DFT results

Within DFT-LDA, Al3As4B in R3m is found to have an effective mass of electrons of 0.12 mₑ.
Within WC, AuLiO6Ta2 in R3 (remark: doubtful) is found to have an effective mass of electrons of 2.06 mₑ.
In2AlP2Sb in Imm2 was studied in r2SCAN meta-GGA, where its effective mass of electrons equals 0.10 mₑ.
ordered In0.25Ga0.25Al0.5N in P-6m2 (under 6 GPa pressure) was studied in PBE+D3(BJ)-ATM, where its effective mass of electrons equals 0.19 mₑ.
ordered MgHf0.5Zr0.5O3 in P4/mmm was studied in mBJ, where its effective mass of electrons equals 0.41 mₑ.
Within PBE+D3(BJ), Ca2IP in R-3m (uniaxially strained by -1.2% along [11-20]) (remark: doubtful) is found to have an effective mass of electrons of 0.43 mₑ.
An isolated sheet of indium monosulfide (uniaxial Δa/a0 = +2.4% at fixed transverse dimensions, with a the shortest lattice vector) was studied in PBE+D3(BJ)+SOC, where its effective mass of electrons equals 0.24 mₑ.
Within TASK, AlGaN2 in P3m1 (-1% uniaxial strain along [1-100]) is found to have an effective mass of electrons of 0.25 mₑ.
LaMgO4Sc in I4mm was studied in AM05, where its effective mass of electrons equals 0.63 mₑ.
Sr2HgP2 in Ibam was studied in DFT (PBE), where its effective mass of electrons equals 0.75 mₑ.
Within DFT (PBE), Bi2O13Pb4Sn2 in Imm2 is found to have an effective mass of electrons of 0.62 mₑ.
Al5B2P7 in Imm2 (+3% isotropic strain within the (001) plane) was studied in DFT (PBEsol), where its effective mass of electrons equals 0.36 mₑ.
An isolated sheet of In6SSe5 (uniaxial strain of +1% parallel to the shortest primitive vector) was studied in DFT (PBEsol), where its effective mass of electrons equals 0.18 mₑ.
Within r²SCAN+D3(BJ), Ca2O6ScTa in P4/mmm (remark: doubtful) is found to have an effective mass of electrons of 0.45 mₑ.
In5N6Sc in Pmm2 was studied in DFT-LDA (remark: doubtful: the gap is so narrow that the bands may be inverted), where its effective mass of electrons equals 0.07 mₑ.
An isolated sheet of PtSSe3Sn was studied in r2SCAN meta-GGA, where its effective mass of electrons equals 0.47 mₑ.
O6Si2Ti in C2 (biaxially strained by +2% in the (100) plane, cell otherwise fixed) was studied in DFT (PBEsol) (remark: doubtful), where its effective mass of electrons equals 4.39 mₑ.
Mg2PbZnTe4 in R3m was studied in DFT (PBE) (remark: doubtful), where its effective mass of electrons equals 0.55 mₑ.
Within rev-vdW-DF2, O2PbZn in P4mm (remark: doubtful) is found to have an effective mass of electrons of 0.76 mₑ.
Within DFT (PBEsol), In2AlN3 in Immm is found to have an effective mass of electrons of 0.14 mₑ.
InSeTeTl in Ima2 (+1% isotropic strain within the (010) plane) was studied in DFT (PBE), where its effective mass of electrons equals 0.45 mₑ.
Within DFT (PBE), ordered SnZr0.5Ti0.5O3 in P4mm is found to have an effective mass of electrons of 0.99 mₑ.
magnesium orthotitanate in P4_122 (-1.5% isotropic strain within the (001) plane) was studied in DFT-LDA (remark: doubtful), where its effective mass of electrons equals 3.39 mₑ.
Within DFT (PBE), GeLi8O6 in P6_3cm is found to have an effective mass of electrons of 0.62 mₑ.